DFT results

- Ag2CdSiSe2Te2 in C2: HSEsol computed energy band gap 1.2 eV